DFT results

HSE06 on r²SCAN geometries run on indium gallium oxide (amorphous, 1 In per 1 Ga), Ga atom (neighbours O at 1.81, 1.84, 1.85 and 1.89 Å; nearest metal Ga at 3.08 Å; 4.64 Å from the defect) at an O vacancy (charge +1; the missing O was bonded to 3 Ga; nearest metals Ga at 2.0 Å, Ga at 2.0 Å, Ga at 2.4 Å, In at 3.4 Å and Ga at 3.7 Å) (remark: a learned potential made the glass; it may ionize in a larger cell; this form is never the stable one in HSE06) finished: local s spin magnetization inside the PAW sphere = 0.006 electrons, p component of the local spin magnetization in the PAW sphere = 0.005 electrons, d-orbital spin population in the atom's PAW sphere = 0.001 electrons
PBEsol on HSE06 geometries run on zircon-type hafnium orthosilicate, oxygen–silicon divacancy, charge -3, spin 1/2, about Cs symmetry, nucleus: Hf with 7 O at 2.12 to 2.27 Å, with the most spin finished: Voronoi atomic spin population ρ = 0.423 electrons
one-shot HSE06 on r²SCAN+rVV10 orbitals and geometries run on a free-standing (-111) film of 6 cation layers cut from monoclinic (P21/c) HfO2, bare, doped with 2 Sc for Hf and 1 O vacancy per 44 Å² cell, dopants in the second cation layer (remark: not checked against measurements) finished: solution energy (taking up bixbyite Sc2O3 and giving off monoclinic HfO2) = 0.666 eV per Sc
DFT-LDA run on rutile TiO2 with 2 Y for Ti and 1 O vacancy in 8 formula units, lowest arrangement found, stress-free, space group Imm2, the ideal rutile cell's axes a ≤ b, single domain at 0 K and fixed strain (remark: the same calculation in r2SCAN+rVV10 missed its lab check; undoped rutile TiO2 comes out much too soft) finished: mean static dielectric constant ε0 = 32.5, static dielectric constant ε0 in the a direction = 28.9, static dielectric tensor component εbb = 28.9, c-axis static dielectric constant = 39.6
r²SCAN on r²SCAN+rVV10 geometries run on a-SiO2 with a low mass density, reaction Si-O + HF → Si-F + H-O of one molecule with one Si-O bond, attack on Si bonded to 4 O, cleaving one typical 1.62 Å bond to O that bridges 2 Si at 125° (remark: the same calculation in r2SCAN+rVV10 missed its lab check on reaction energies; the glass is a bond-switching model; the attacked bond doesn't fully break) finished: ΔrE relative to the infinitely separated molecule and glass, negative if exoergic = 0.70 eV
r²SCAN run on amorphous InGaZnO4, O atom (bonded to 2 In, 1 Ga and 1 Zn; 3.02 Å from the defect) at an O vacancy (charge +2; the missing O was bonded to 1 In, 2 Ga and 1 Zn; nearest metals In at 2.3 Å, Zn at 2.3 Å, Ga at 2.4 Å, Ga at 2.7 Å and Ga at 2.9 Å) (remark: such values missed their lab check; a learned potential made the glass; includes a lasting rearrangement of the glass) finished: ¹⁷O quadrupole coupling constant (C_Q) = -1.92 MHz, quadrupole asymmetry parameter η = 0.77
r²SCAN-D4/SMD//B3LYP-D4 run on breaking of the germanium–germanium bond in Ge(SiH3)2(OH)-GeH3 (a molecular model of SiGe) by the F⁻ ion in water, 3 additional explicit water molecules, 1 M etchant, direct pathway without adduct formation (remark: this method missed its lab check; ωB97M-V's barriers for Ge and SiGe are far above those from measured etch rates) finished: activation free energy at 25 °C (largest rise from the reactants or any earlier minimum) = 119.8 kJ mol⁻¹, log10(k_Eyring/s⁻¹) per bond at 25 °C with 1 mol/L etchant = -8.2
rev-vdW-DF2 run on ruthenium replacing one host atom in the outermost plane of the rhodium (100) surface (remark: this method missed its lab check on pure metals) finished: substitutional energy of Ru at the Rh site (μ_Ru and μ_Rh from the pure solids) = 0.44 eV, segregation energy E_seg with respect to the same type of site at a depth of 3.7 Å (negative if this site is favoured) = 0.38 eV
LAK run on interstitial B atom in a stack of amorphous SiO2 between two Ru(0001) electrodes, with 1.1 excess O atoms per nm², distance to the outermost electrode plane 1.4 Å, interface 1, sheet density 10.5×10¹³ cm⁻² (remark: one site in one model; not checked against measurements) finished: formation energy at the electrode's Fermi level (against α-rhombohedral B) = -1.09 eV
r²SCAN+rVV10 run on polar orthorhombic (space group No. 29) Hf0.5Zr0.5O2 co-substituted with Al (12.5% of cation sites) and Ge (6.25% of cation sites) plus compensating O-site vacancies (3.12% of O sites), zero external stress, single Hf13Zr13Al4Ge2O62 SQS cell, lowest-lying free (unconstrained) switching path found, 32-f.u. cell (remark: not checked against measurements; the polar phase is strongly distorted; the path passes a structure below both polar states) finished: barrier height for polarization switching = 7.5 meV per formula unit
rev-vdW-DF2 run on monolayer WS2 on a polar monolayer of CuInP2Se6, 2×2 on 1×1 cells, the polar layer strained to fit, the polar layer's dipole away from WS2, which lies on its side without the Cu (remark: not checked against measurements) finished: valence-band offset ΔEv (WS2 minus polar layer) = -0.126 eV, energy of the highest WS2 valence state with respect to the vacuum underneath the polar layer = -5.562 eV, ΔEC (WS2 − polar layer) = 0.743 eV, EC of WS2 relative to E_vac on the polar-layer side of the stack = -3.675 eV
PBE0-D3(BJ)/SMD//B3LYP-D4 run on Ge–Ge bond cleavage by water in the Ge cluster model GeF3-GeH3 in the aqueous phase, 3 further explicit waters, in pure water, a second alternative to the lowest path found, associative path (remark: this method missed its lab check; rough, as a constrained structure stands in for a saddle; ωB97M-V's barriers for Ge and SiGe are far above those from measured etch rates) finished: activation free energy at 25 °C (largest rise from the reactants or any earlier minimum) = 191.5 kJ mol⁻¹